Calculated properties

the complex formation step NH3 + [Cr(NH3)4(H2O)2]³⁺ ⇌ [Cr(NH3)5(H2O)]³⁺ + H2O in aqueous medium was studied in ωB97M-V/C-PCM//B3LYP-D4 with no outer waters (remark: the same calculation in ωB97M-V/SMD missed its lab check), where its binding constant expressed as log10 K at 25 °C equals 7.1.
Within transition-state theory on optB88-vdW//r2SCAN+rVV10, the reaction OH* + aniline → NHPh* + H2O on amorphous Ta2O5 with 4.7 OH per nm² (1.27 nm² cell, gas at 10 Pa) (remark: not checked against measurements; one patch of a glass that a learned potential made; the slab has a lower form) is found to have an Arrhenius-form activation energy for release of the gaseous product from the surface at 250 °C of 0.47 eV and a log10(k_des/s⁻¹) of the gaseous product at 250 °C of 11.6.
A surface Al atom (bonded to 6 Ru and 2 Al, and to F of the adsorbate; level with the adsorbate-free surface's top heavy atom; one of 2 alike) beside reacted CF3 (split into CF (on Ru) and 2 × F (on Al and Ru)) on bare RuAl(110) surface (coverage 1.00 per nm²) was studied in r2SCAN on r2SCAN+rVV10 geometries (remark: other products may be lower), where its Bader charge on Al in the ground state equals 2.04 e and its Bader charge of Al with the core hole (hole charge included) equals 0.89 e.
Within ωB97M-V//ωB97X-D3(BJ), the gas-phase dissociation Ta(NEt2)3⁺ → Ta(NEt2)2 + NEt2⁺ (rearranged) (remark: not checked against measurements) is found to have a dissociation energy at 0 K of 4.01 eV.
An O atom (bonded to 3 Ga at 1.84 to 1.88 Å) (the higher in coupling of 2 such) in amorphous Ga-Zn mixed oxide with a molar Ga-to-Zn ratio of 5:1 (defect-free, quenched sample 1) was studied in LAK on r2SCAN geometries (remark: such values missed their lab check; a learned potential made the glass), where its C_Q (e²qQ/h) of ¹⁷O equals 5.86 MHz.
Within HISS, an interstitial C atom in monoclinic HfO2 (space group P21/c) (net spin 1 μB at charge +3 and 0 μB at charge +2, in a metastable form at charge +3) (remark: one charge is never the lowest (negative U); such values missed their lab check) is found to have a ΔE_rel at q = +3, initial geometry q = +2 of 1.47 eV, a Huang–Rhys factor on the q = +3 potential energy surface, starting from the q = +2 structure of 40, a ħΩ (charge +3, +3/+2 configuration coordinate) of 33 meV, a ΔE_rel at q = +2, initial geometry q = +3 of 1.82 eV, a Huang–Rhys factor on the q = +2 potential energy surface, starting from the q = +3 structure of 43 and a ħΩ (charge +2, +3/+2 configuration coordinate) of 39 meV.
Within r2SCAN ΔSCF, a P-on-N substitution in 2H-AlN (charge 0, atom: Al with 3 N at 1.87 to 1.88 Å and 1 P at 2.18 Å, 2.2 Å from the defect) (remark: such values missed their lab check, which had only other elements) is found to have a ΔE_B(Al 2p) relative to the perfect crystal of -0.50 eV, an initial-state term of ΔE_B(Al 2p) (defective minus perfect crystal) of -0.28 eV and a final-state contribution to the Al 2p core-level shift relative to the perfect crystal of -0.22 eV.
Within HSE06 on r2SCAN geometries, an In atom (with a share of the trapped electrons; neighbours O at 2.04, 2.15, 2.29 and 2.29 Å; nearest metal Zn at 2.96 Å; 1.92 Å from the defect) at an O vacancy (charge 0; the missing O was bonded to 4 In; nearest metals In at 1.9 Å, In at 2.1 Å, In at 2.2 Å, In at 2.4 Å and Zn at 3.5 Å) in amorphous In-Zn oxide (In:Zn = 1:1) (remark: such values missed their lab check, which had only other elements; a learned potential made the glass; it may ionize in a larger cell) is found to have a ¹¹⁵In nuclear quadrupole coupling constant (C_Q) of -236 MHz and a quadrupolar asymmetry parameter η_Q of 0.69.
Within r2SCAN+rVV10, ZnEt2 adsorbed on Si0.5Ge0.5(100)-(2×1), with one Cl on each dimer atom (coverage 0.82 per nm², intact) (remark: one random arrangement of the alloy; at best metastable, as a reacted form is lower in r2SCAN+rVV10) is found to have an adsorbate net charge from Bader analysis of 0.01 e and a vacuum level shift ΔE_vac due to adsorption of 0.08 eV.
Within one-shot HSE06 on r2SCAN+rVV10 orbitals and geometries, a free-standing (100) slab of polar orthorhombic (Pca21) ZrO2 with 6 cation layers (polar axis c, in-plane lattice relaxed, with areas as cut, bare) (remark: not checked against measurements) is found to have a relative energy of the parent bulk polymorph, referenced to bulk monoclinic P21/c of 62.4 meV per cation.
Ta on Zr's site beside an adatom of H in free-standing monolayer 1T-ZrS2 was studied in r2SCAN+rVV10 (remark: depends on the cell's size; the carrier is lower when delocalised; the same atoms are lower as another defect; such values missed their lab check), where its E(-1/0) - E_VBM equals 1.74 eV, its E_CBM - E(-1/0) equals -0.21 eV and its (0/-1) charge transition level relative to the vacuum level equals -5.06 eV.
A Pt atom (in C8H13Pt; bonded to 3 C, and to 3 Mo of the surface) of the adsorbed product of the step Pt(MeCp)Me3 → Pt(MeCp)Me2* + Me* on pristine Mo(110) (coverage 0.89 per nm²) was studied in r2SCAN ΔSCF on r2SCAN+rVV10 geometries (remark: not checked against measurements; the product may have lower forms; less sure for a transition metal in a compound), where its core-level Pt 4f7/2 binding-energy shift (relative to Pt bonded to 8 C in gaseous Pt(MeCp)Me3, after adding the adsorbate-free surface's work function) equals -2.11 eV, its initial-state part of the Pt 4f7/2 shift (relative to Pt bonded to 8 C in gaseous Pt(MeCp)Me3, after adding the adsorbate-free surface's work function) equals 0.59 eV and its final-state (screening) part of the Pt 4f7/2 shift (relative to Pt bonded to 8 C in gaseous Pt(MeCp)Me3, after adding the adsorbate-free surface's work function) equals -2.70 eV.